First-principles data

We ran PET-OMat-S (machine-learned potential) on monoclinic MgCd$_{2}$STe$_{2}$ (space group C2, #5) (remark: doubtful) and found that its bulk modulus B$_{0}$ is 44 GPa.
We ran LC-ωPBE on Ag2Pb2S3 (space group C2/m) and found that its bulk modulus B$_{0}$ is 36 GPa.
When Nb4B2SnSb (space group P-6m2) is calculated with DFT (PBEsol), the bulk modulus B$_{0}$ is 168 GPa.
We ran DFT (PBEsol) on monoclinic Cd$_{4}$SnGeO$_{8}$ (space group C2/m, #12) and found that its bulk modulus B$_{0}$ is 133 GPa.
When orthorhombic MgZn$_{6}$O$_{7}$ (space group Imm2, #44) is calculated with DFT (PBEsol), the bulk modulus B$_{0}$ is 141 GPa.
We ran MACE-MPA-0 (machine-learned potential) on tetragonal ScTiAuGa (space group P4mm, #99) and found that its bulk modulus B$_{0}$ is 101 GPa.
When tetragonal MnCo$_{2}$CuN (space group P4/mmm, #123) is calculated with PET-OMat-S (machine-learned potential), the bulk modulus B$_{0}$ is 135 GPa.
When monoclinic CsRbGe$_{2}$F$_{6}$ (space group Pm, #6) is calculated with DFT (PBEsol), the bulk modulus B$_{0}$ is 14 GPa.
We ran MACE-MPA-0 (machine-learned potential) on rhombohedral NaAg$_{2}$InCl$_{6}$ (space group R3, #146) and found that its bulk modulus B$_{0}$ is 26 GPa.
We ran DFT (PBEsol) on tetragonal Ga$_{4}$SnSb$_{2}$Te (space group I$\bar{4}$2m, #121) and found that its bulk modulus B$_{0}$ is 47 GPa.
We ran DFT (PBEsol) on cubic ScHfPtPd (space group F$\bar{4}$3m, #216) and found that its bulk modulus B$_{0}$ is 160 GPa.
We ran PET-OMAD-S (machine-learned potential) on orthorhombic Ga$_{3}$P$_{2}$As (space group Imm2, #44) and found that its bulk modulus B$_{0}$ is 72 GPa.